Crystal; Symmetry; System; Functional; Remark; Result
Pt2Si; I4/mmm; free-standing 0.41 nm thick (112) film, 2 atomic layers; RPBE on rescaled r²SCAN geometries; -; Fermi-level DOS per atom 0.483 states/(eV atom)
ordered Hf0.5Zr0.5O2; Pc; pair made of a missing oxygen atom and lanthanum on the hafnium site, polar orthorhombic phase, Hf and Zr in alternate (001) planes, charge -2, spin 1/2, on the O site with 2 Hf and 1 Zr at a mean 2.11 Å, about C1 symmetry, nucleus: Zr with 7 O at 2.00 to 2.29 Å, with the most spin; HSE06 hybrid DFT; "hardly checked against measurements for such a metal; the orbital term is left out, and may be large; the isotropic part lacks core polarization"; axial hyperfine parameter b of ⁹¹Zr (defined by A∥ = a + 2b) -10.5 MHz